Calculated properties

crystal	symmetry	system	method	remark	result
hexagonal La2O3	No. 164	interstitial hydrogen atom (H_{i}), in the lowest-energy configuration along its migration path	GGA-PBEsol	a rival form or path lies close; not checked against measurements	relaxation volume in charge state +1 with the Fermi level at the valence band maximum 5.2 Å3; V_rel (q = +1, EF = CBM) 5.6 Å3
H-containing amorphous SiBCN (8 at.% H, simulated as Si28B24N54C8H10)	-	reaction B-C + H2 → B-H + H-C of one molecule with one B-C bond, at one representative 1.57 Å B–C bond, attacked B coordinated by 2 N and 1 C, leaving C by 2 B and 2 Si at 108°, 113° and 114° to that bond	rev-vdW-DF2 on r2SCAN+rVV10 geometries	the same calculation in r2SCAN+rVV10 missed its lab check on reaction energies; the glass is a bond-switching model; this glass's gap and easiest reactions may be those of defects	E(product) − E(empty glass) − E(free molecule) 0.24 eV
gas-phase DI channel e⁻ + GaClI → 2e⁻ + GaI⁺ + Cl	-	-	B2GP-PLYP-D3(BJ)//ωB97X-D3(BJ)	not checked against measurements	thermochemical onset at 0 K 11.20 eV
a-InGaZnO4 (cooling rate 270 K/ps)	-	O atom (bonded to 1 In, 1 Ga and 2 Zn; 2.74 Å from the defect) at interstitial H (charge +1; as a hydroxyl; nearest metals In at 2.4 Å, In at 2.6 Å, Zn at 2.8 Å, Zn at 2.8 Å and Ga at 2.8 Å)	r²SCAN	such values missed their lab check; a learned potential made the glass	¹⁷O C_Q -2.45 MHz; EFG asymmetry parameter η 0.23
pristine Ru(0001)	-	reaction [C4H9S]* + CoCp(CO)2 → [C4H9S]Co(C5H5)(CO)* + CO (CoCp(CO)2 = dicarbonyl(cyclopentadienyl)cobalt) at a full inhibitor layer of butanethiol (bound by BuSH → C4H9S* + ½ H2; 5.7 per nm²), less one molecule per cell,, cell footprint 1.57 nm²	rev-vdW-DF2//r2SCAN+rVV10	not checked against measurements; a spectator ligand has slipped on or left its metal; other bonds change too	ΔEr for non-interacting reactants going to non-interacting products 1.15 eV
an isolated pair of neutral Zn and Tc atoms	-	lowest electronic state found, relative to the separate atoms	scalar-relativistic MP2	not checked against measurements	interaction energy at a separation of 1.3 Å 35.41 eV; interaction energy at a separation of 1.4 Å 23.37 eV; interaction energy at a separation of 1.5 Å 15.23 eV; interaction energy at a separation of 1.6 Å 9.691 eV; interaction energy at a separation of 1.8 Å 3.781 eV; interaction energy at a separation of 2 Å 1.532 eV
HF-mediated Si–N bond cleavage in the Si(NH2)2(OH)-N(SiH3)2 cluster model of SiN_x in water	-	microsolvated by 3 extra waters, 1 mol/L etchant, associative route	PBE0-D3(BJ)/SMD//B3LYP-D4	this method missed its lab check	Gibbs free energy of association of the separated reactants into the reactant complex at 25 °C -10.0 kJ/mol; G(TS1) − G(separated reactants) for Si–F formation at 25 °C 17.0 kJ/mol; Gibbs free energy at 25 °C of adduct intermediate Int1 referenced to the infinitely separated reactants -29.1 kJ/mol; G(TS2) − G(separated reactants) for H transfer at 25 °C 1.2 kJ/mol; G(INT2, adduct) − G(separated reactants) at 25 °C 1.6 kJ/mol; free energy of the third transition state (Si–O bond forming, hydrogen transfer) with respect to the isolated reactants at 25 °C 19.1 kJ/mol
In-doped wurtzite Ga0.75Sc0.25N with In on 2.08% of cation sites	-	fully relaxed, single Ga35Sc12InN48 SQS	r²SCAN	not checked against measurements	k_t² 6.3 %